DFT results

V_O in a-In-Ga-Zn-O (In:Ga:Zn = 1:1:4), 156-atom cell, configuration 4; r²SCAN (remark: a learned potential made the glass; not checked against measurements); long-range migration barrier from the lowest-energy site, charge state +2: 1.47 eV
β-Si3N4(0001) with 6.0 OH and 6.0 NH per nm², reaction O-H* + hexyne → O-(hexyne·H)* (hexyne = 3-hexyne), 1.50 nm² cell; ωB97M-V//r2SCAN+rVV10 (remark: not checked against measurements; the slab has a lower form); reaction energy to the adsorbed products relative to the separated reactants (annealed surface): -1.47 eV
interstitial F segregated to the (112)[1-10] STGB of C11b-structured MoSi2, one impurity atom per 0.82 nm²; RPBE (remark: not checked against measurements); Rice-Wang strengthening energy per solute atom (positive = strengthening, negative = embrittling), solute in its most stable site on either fracture surface: -3.07 eV
an O vacancy near the interface of amorphous HfO2 on monolayer MoS2, 4.2 Å into the amorphous HfO2 from interface 1, at a site bonded to 3 Hf, Fermi level at the VBM of monolayer MoS2, against O2 molecules; HISS (remark: one site in one model; a lower structure may be missing; not checked against measurements); ΔEf, charge state +2: 0.57 eV
reaction Ni(tmeda)Cl2(g) + 8 SiH2Cl2(g) → NiSi2(s) + tmeda(g) + 6 SiHCl3(g) + 5 H2(g), tmeda: tetramethylethylenediamine; rev-vdW-DF2 (remark: this method missed its lab check, putting depositions too far uphill); electronic contribution to the reaction energy: -2.58 eV; Gibbs free energy change at 200 °C for gaseous reactants and products each at 1 bar: -4.23 eV; Gibbs free energy change at 300 °C for gaseous reactants and products each at 1 bar: -4.51 eV; Gibbs free energy change at 400 °C for gaseous reactants and products each at 1 bar: -4.81 eV
unsupported 6-cation-layer HfO2 (010) slab cleaved from the monoclinic P21/c phase, 26 Å² surface cell, 2 HCl added to each of the top and bottom faces; r2SCAN+rVV10 (remark: not checked against measurements); surface formation energy (mean of both faces, relative to the crystal and free HCl at 0 K): -0.10 J/m²; formation energy relative to monoclinic P21/c bulk and gas-phase HCl at 0 K: -26.1 meV per cation; ΔE per adsorbed HCl with respect to the clean film (negative when adsorption is favored): -1.555 eV
6.25 cat.% Al-doped tetragonal Hf0.5Zr0.5O2 (P42/nmc) with 1.56% compensating plus 3.12% uncompensated vacancies on the O sites, cell and ions relaxed to zero stress, single Hf15Zr15Al2O61 SQS cell; r²SCAN (remark: the same calculation in r2SCAN+rVV10 missed its lab check); total energy difference with respect to the polar Pca2_1 polymorph: 19.9 meV per formula unit
the aqueous equilibrium [CeO(H2O)6]²⁺ ⇌ [Ce(OH)3(H2O)4]⁺ + H⁺; LC-ωPBE-D3(BJ)/SMD//B3LYP-D4 with no outer waters and a literature proton hydration energy (remark: the same calculation in ωB97M-V/SMD missed its lab check; the method's mean absolute error on like measurements is 4.1 log units); dissociation constant (pKa, 25 °C): 11.6
a-SiOCN (11 at.% H, Si40O40N18C10H14 supercell), one HCl molecule, at one supercell's bottleneck, with a closest H–O contact of 2.07 Å and its centre 1.96 Å from the nearest atom of the empty host; PBE0-D3(BJ) on r2SCAN+rVV10 geometries (remark: not checked against measurements; the glass is a bond-switching model; for the intact gas, which may also react with the glass); percolation barrier for permeation through the glass, measured from the free gas: 0.11 eV; bottleneck energy of the easiest diffusion path through the glass, relative to the most stable site: 0.72 eV
the gas-phase dissociation ZnMe(tBu) → ZnMe + tBu; ωB97M-V//ωB97X-D3(BJ) (remark: not checked against measurements); 0 K bond dissociation energy: 2.55 eV
NH2⁺ + In(NH2)2 + 2e⁻ fragmentation channel of gas-phase In(NH2)3 under electron impact; CCSD(T)//ωB97X-D3(BJ) (remark: not checked against measurements); reaction threshold energy from thermochemistry at 0 K: 14.22 eV
an isolated pair of neutral In and Te atoms, lowest electronic state found, relative to the separate atoms; scalar-relativistic MP2 (remark: not checked against measurements); pair interaction energy at an interatomic distance of 1.5 Å: 32.27 eV; pair interaction energy at an interatomic distance of 1.6 Å: 20.60 eV; pair interaction energy at an interatomic distance of 1.8 Å: 7.350 eV; pair interaction energy at an interatomic distance of 2 Å: 1.221 eV; pair interaction energy at an interatomic distance of 2.2 Å: -1.457 eV; pair interaction energy at an interatomic distance of 2.4 Å: -2.431 eV
amorphous In-Ga-Zn oxide (In:Ga:Zn = 1:3:2), H atom (of a hydroxyl; nearest O at 0.970 and 2.72 Å; its O has Ga at 1.89 Å (which has 4 O), Zn at 2.10 Å (4 O)) at interstitial H (charge +1; as a hydroxyl; nearest metals Ga at 2.3 Å, Zn at 2.4 Å, Ga at 3.3 Å, Zn at 3.3 Å and Zn at 3.4 Å); LAK on r2SCAN geometries (remark: such values missed their lab check, which had only other elements; a learned potential made the glass); ²H quadrupole coupling constant C_Q: 0.291 MHz; ηQ: 0.09
α-cristobalite SiO2(101) with 4.9 single silanols per nm², C atom (in a molecule with no bond to the surface; bonded to 3 H and C; C-C 1.51 Å; one of 3 alike) of intact adsorbed Hf(NEtMe)4, coverage 0.61 per nm²; r2SCAN+rVV10 (remark: at best metastable, as a reacted form is lower); d(C–H): 1.09 Å; vertical distance above the highest heavy atom of the adsorbate-free surface: 1.3 Å
aqueous oxidation of the Si-H bond of Si(SiH3)2F-H (a cluster model of silicon) by H2O2 with HF, extra explicit H2O: 3, etchant: 1 M and preassociated, oxidation: single-step; ωB97M-V/SMD//B3LYP-D4 (remark: this method missed its lab check); free energy of activation ΔG_act (25 °C, max. rise from reactants or any prior minimum): 103.2 kJ mol⁻¹; log10 of the pseudo-first-order Eyring rate constant per bond in s⁻¹ at 25 °C and 1 mol/L preassociated etchant: -5.3
SiHBrI⁻ formation by electron attachment to gas-phase SiHFBrI with loss of a neutral fluorine atom; PBE0-D3(BJ)//ωB97X-D3(BJ) (remark: not checked against measurements); reaction threshold energy from thermochemistry at 0 K: 3.57 eV
cubic AsB, interstitial Si (Si_{i}); HSE; shortest Si–B separation, defect charge +2: 2.07 Å; shortest Si–B separation, defect charge 0: 1.89 Å; shortest Si–B separation, defect charge -1: 1.95 Å
Si(111) with a full layer of H, one on each top Si atom, etch step (*Si)GeH(OH)2 → *SiH + Ge(OH)2(g) (Ge(OH)2 leaving), surface unit cell of 1.15 nm²; r2SCAN+rVV10; zero-point energy correction to the barrier height: -0.07 eV; zero-point contribution to ΔE_rxn to the separated products: -0.03 eV
oxidative attack of Br2 on the Ga–P bond of the Ga(OH)2(H2O)–PH2 cluster model of GaP in water, stepwise oxidation mechanism, 3 additional explicit waters, etchant concentration 1 mol/L; ωB97M-V/SMD//B3LYP-D4 (remark: this method missed its lab check; the change with temperature is unreliable; rough, as its top isn't a saddle; the metal has fewer neighbors than in many solids, so may react far more easily than its film; the metal may hold too few waters; ωB97M-V's barriers on metals are below measured ones); free energy of activation ΔG_act (80 °C, max. rise from reactants or any prior minimum): 22.2 kJ mol⁻¹; log₁₀(k_TST/s⁻¹) per bond (80 °C, [etchant] = 1 M): 9.6
Mo atom dissolved interstitially in amorphous ZrB2, initially placed in the largest voids and relaxed, averaged over sites; RPBE on r2SCAN geometries (remark: not checked against measurements; a learned potential made the glass); heat of solution relative to bulk Mo: 0.25 eV
Cu (space group Fm-3m), substitutional Os (OsCu); LAK + defect scattering theory; specific residual resistivity (dilute limit): 11.8 μΩ cm per at.%
wurtzite AlN with Mg on 16.7% of the cation sites and Ti on 16.7% of the cation sites, stress-free, one quasi-random Al32Mg8Ti8N48 cell; GGA-PBEsol; static relative permittivity εr normal to c at constant strain: 9.97; static dielectric constant along c at fixed strain: 12.60
clean wurtzite ZnO(10-10) surface, reaction Zn* + 2 HCl(g) + PEt3(g) → Zn vacancy holding 2 H + ZnCl2(PEt3)(g) at a top Zn atom (originally bonded to 3 O), surface unit cell of 1.34 nm²; HSE06-D3(BJ)//r2SCAN+rVV10 (remark: not checked against measurements); overall energy of reaction per atom etched: -2.45 eV
the reaction RuO3* → RuO2* + O* on Ru(0001) precovered with 5.9 N per nm², 1.02 nm² cell; harmonic transition-state theory on RPBE//rev-vdW-DF2 (remark: any barrier to entering the layer is left out); log10 of the reactive sticking coefficient at 300 °C, neglecting site blocking by the layer: 0.0
gaseous GaH(NH3)⁺, doublet, cation of: amminehydridogallium; ωB97X-D3(BJ); distance from the gallium centre to a ligand hydrogen atom: 1.581 Å; Ga–N separation: 2.105 Å; H–Ga–N interatomic angle: 106 deg
amorphous Ga-Zn-O with Ga:Zn = 1:5, Zn atom (neighbours O at 1.93, 1.96 and 2.06 Å; nearest metal Ga at 2.71 Å; 1.96 Å from the defect) at an O vacancy holding one H (charge 0; as H on metal; the missing O was bonded to 1 Ga and 3 Zn; nearest metals Ga at 1.6 Å, Zn at 2.0 Å, Zn at 2.1 Å, Zn at 2.8 Å and Ga at 3.2 Å); LAK on r2SCAN geometries (remark: not checked against measurements; a learned potential made the glass; the isotropic part lacks core polarization; this form is never the stable one in HSE06); contact hyperfine coupling to the Zn-67 nucleus: 298 MHz; principal ⁶⁷Zn HFCC (smallest in magnitude): 286 MHz; intermediate-magnitude ⁶⁷Zn A-tensor principal component: 289 MHz; principal value of A(⁶⁷Zn) with the largest magnitude: 318 MHz
amorphous phase of In-Ga-Zn-O with 1:3:6 cation stoichiometry, O atom (bonded to 1 In and 3 Zn at 1.91 to 2.22 Å), defect-free quenched configuration #1; r2SCAN with semicore states (remark: such values missed their lab check; a learned potential made the glass); ¹⁷O NMR quadrupolar coupling parameter C_Q: -3.51 MHz
the reaction CH3CHC* → CH2CHC* + H* on Mo(110); harmonic transition-state theory on rev-vdW-DF2 (remark: this method missed its lab check on barriers); log10 kf(200 °C) in s⁻¹: 10.3; log10 kf(300 °C) in s⁻¹: 10.7; log10 kf(400 °C) in s⁻¹: 11.0; log10 of the backward rate constant in site⁻¹ s⁻¹ at 300 °C and unit coverages: 5.6
the gas-phase dissociative ionization e⁻ + hmds → (CH3)2SiNSi(CH3)3 + CH3⁺ + 2 e⁻, parent molecule: bis(trimethylsilyl)aminyl radical; CCSD(T)//ωB97X-D3(BJ) (remark: not checked against measurements); reaction threshold energy from thermochemistry at 0 K: 11.33 eV
Cu3Au-type Pt3Sn, geometry optimized at the r²SCAN level; PBEsol + Boltzmann transport with a constant mean free path (remark: not checked against measurements; the lattice has imaginary phonons at 295 K in one or more functionals); [ρ(B) − ρ(0)]/ρ(0) (orbital, B ⊥ J, mean of three axes, Bλ = 100 T nm): 0.84 %; [ρ(B) − ρ(0)]/ρ(0) (orbital, B ⊥ J, mean of three axes, Bλ = 1000 T nm): 41 %; longitudinal orbital magnetoresistance Δρ/ρ at Bℓ = 100 T nm, averaged over three axes: 0.095 %; longitudinal orbital magnetoresistance Δρ/ρ at Bℓ = 1000 T nm, averaged over three axes: 1.6 %
cyclo[CH2CH2CH2CH2CHCH] adsorbed on Al-terminated γ-TiAl(110); detailed balance with unit sticking on optB88-vdW//rev-vdW-DF2 (remark: the same calculation in rev-vdW-DF2 missed its lab check on binding energies); desorption rate constant at 200 °C, log10(k/s⁻¹): 9.7; desorption rate constant at 300 °C, log10(k/s⁻¹): 10.7; desorption rate constant at 400 °C, log10(k/s⁻¹): 11.4
the gas-phase dissociative ionization e⁻ + PtMe3(OH) → PtMe3 + OH⁺ + 2 e⁻; r2SCAN-D4//ωB97X-D3(BJ) (remark: not checked against measurements); reaction threshold energy from thermochemistry at 0 K: 16.06 eV